DFT results

## CoAl(110) slab with one Cl atom substituted at the Co site 0.2 Å below its Al/Co-terminated surface, Cl relaxes off the site
rev-vdW-DF2 results
remark: this method missed its lab check on pure metals
E_sub (Cl from HCl(g) − ½ H₂(g), Co to FM bulk Co): -1.07 eV
E_segr from a like site at 4.1 Å depth to this site (negative if exothermic): -5.85 eV

## 3C-silicon carbide (F4̄3m, no. 216), Sc dopant on a C site (Sc(C)), charge +3, Sc relaxed off the site, like an interstitial beside a vacancy, no free-carrier scattering, 1e20 defects/cm³
r2SCAN + T-matrix and Boltzmann transport results
remark: this method missed its lab check on dopants that give free carriers; the defect's scattering is probably a little low; rough, as an atom is too loosely held to be harmonic
average inverse relaxation time for phonon-defect scattering at 2 THz: 5.3 ns⁻¹
average inverse relaxation time for phonon-defect scattering at 3 THz: 5.4 ns⁻¹
average inverse relaxation time for phonon-defect scattering at 4 THz: 98 ns⁻¹
average inverse relaxation time for phonon-defect scattering at 6 THz: 140 ns⁻¹
average inverse relaxation time for phonon-defect scattering at 8 THz: 220 ns⁻¹
average inverse relaxation time for phonon-defect scattering at 12 THz: 160 ns⁻¹